Simulation summary

With r2SCAN+U, we obtain for CsMn2F6 in No. 62 a magnetic moment per atom of 1.00 μB per atom. With r²SCAN, we obtain for TaNiOs2 in Cmcm a crystal density of 18.40 g/cm³, an energy of cohesion of 7.46 eV/atom and a density of states at the Fermi level of 0.52 per eV per atom. With r²SCAN, we obtain for Th4Mn6Ge4C3 in No. 12 a crystal density of 8.56 g/cm³, a signed distance to the hull of all other phases (positive above) of 50 meV per atom, an energy of cohesion of 5.29 eV/atom and a density of states at the Fermi level of 0.22 per eV per atom. With r²SCAN, we obtain for RbTl4Br5 in No. 156 a crystal density of 5.33 g/cm³, a signed distance to the hull of all other phases (positive above) of 53 meV per atom and an energy of cohesion of 2.70 eV/atom.